At the DFT (r2SCAN) level, an In atom (bonded to 5 O; to 6 O without the defect; 2.67 Å from the defect) at an O vacancy (charge +2; the missing O was bonded to 2 In and 2 Zn; nearest metals Zn at 2.3 Å, Zn at 2.3 Å, In at 2.7 Å, In at 3.0 Å and Zn at 3.0 Å) in amorphous indium zinc oxide with an atomic In:Zn ratio of 1:2 (remark: such values missed their lab check, which had only other elements; a learned potential made the glass) shows a quadrupole coupling C_Q of ¹¹⁵In of 206 MHz and a field-gradient asymmetry η of 0.77.

According to hybrid DFT (HSE06), Co$_\text{Al}$ in wurtzite aluminum nitride (charge 0, spin 2, about Cs symmetry, nucleus: Al with 4 N at 1.89 to 1.91 Å, 3.06 Å from the atom with the most spin) (remark: the isotropic part lacks core polarization) has a principal ²⁷Al hyperfine value (smallest in size) of 2.10 MHz, a principal ²⁷Al hyperfine value (middle in size) of 2.62 MHz and a principal ²⁷Al hyperfine value (largest in size) of 4.95 MHz.

At the DFT (r2SCAN) level, the Y$_\text{Hf}$-Lu$_\text{Hf}$ complex in monoclinic hafnium oxide (in its lowest form at each charge) (remark: the pair may not be bound; its two charges lie on unlike sites or axes; not checked against measurements) shows a transition level above valence band (0/-2) of 0.28 eV, a pressure coefficient of the transition level's height above the valence band (0/-2) of 6 meV/GPa and a pressure coefficient of the transition level's depth below the conduction band (0/-2) of -1 meV/GPa.

At the r2SCAN with a full core hole level, an O atom (neighbours Ga at 1.81 Å (which has 4 O), Ga at 1.86 Å (4 O), Ga at 1.93 Å (5 O)) in amorphous indium gallium oxide with an atomic In:Ga ratio of 1:5 (defect-free, quenched sample 5, 1 eV broadening, energy scale calibrated to ZnO's measured peak) (remark: not checked against measurements; a learned potential made the glass) shows a peak cross-section of the O K-edge absorption (1st of 3 peaks) of 1.13 Mb, a peak cross-section of the O K-edge absorption (2nd of 3 peaks) of 1.02 Mb and a peak cross-section of the O K-edge absorption (3rd of 3 peaks) of 0.48 Mb.